Calculated properties

formula  space group  system  theory  calculated band gap [eV]
Mg6Se2STe3  P31m  -  HSE06  2.5
eta-Ti3N2  -  (11-20)-oriented surface, 8.9 Å thick layer  r²SCAN  0.0
ordered KInI2.5Br0.5  P1  -  HSE06  1.5
NbW4Mo  Amm2  (010) surface, 9.5 Å film  r²SCAN+SOC  0.0
V5Mo4Rh  P4/mmm  (101)-oriented surface, 5.9 Å thick layer  HSE06  0.0
ordered Rb0.5K0.5Au  Amm2  (010)-oriented surface, 4.7 Å thick layer  HSEsol  0.4
Ga2Ti2O7  P21/c  -  HSE06  5.2
Fe2CoPt2Ni  P4mm  (110)-oriented surface, 5.6 Å thick layer  HSE06  0.0
LaNi2BiSb  P4/nmm  -  PBEsol+DMFT  0.0
ZrTe  -  slab model of the (110) surface, ca. 10 Å thick, outermost tellurium exchanged for selenium  HISS  0.0
FePt3Cu2  Cmmm  (010)-oriented surface, 5.8 Å thick layer  r²SCAN  0.0
Hf2IrCo2  P4/mbm  (100)-oriented surface, 9.9 Å thick layer  HSE06  0.0
Ni4Al  I4/m  (001)-oriented surface, 3.5 Å thick layer  PBEsol+DMFT  0.0
YScSe2  R3m  (11-20)-oriented surface, 3.8 Å thick layer  HSE06  0.0
TiCoAl4  Amm2  (010) surface, 3.9 Å film  r²SCAN  0.0
V5Cr4  I4/mmm  (110)-oriented surface, 6.1 Å thick layer  HSE06  0.0